HSE06 predicts that amorphous tin-zinc oxide with a cation ratio of Sn:Zn = 1:1 (remark: a learned potential made the glass; not checked against measurements) has a mean effective mass of electrons of 0.248 m_e.
TASK gives amorphous In-Sn oxide (In:Sn = 9:1) (remark: a learned potential made the glass; not checked against measurements) a mean effective mass of electrons of 0.231 m_e.
r2SCAN gives amorphous InGaZnO4 of low density (5.53 g/cm³) (remark: a learned potential made the glass; not checked against measurements) a mean effective mass of electrons of 0.254 m_e.
TASK gives In-Sn-Zn-O in the amorphous phase, cation composition In:Sn:Zn = 3:1:2 (remark: a learned potential made the glass; not checked against measurements) a mean effective mass of electrons of 0.252 m_e.
HSE06 gives amorphous In-Ga-Sn oxide (In:Ga:Sn = 4:1:1) (remark: a learned potential made the glass; not checked against measurements) a mean effective mass of electrons of 0.226 m_e.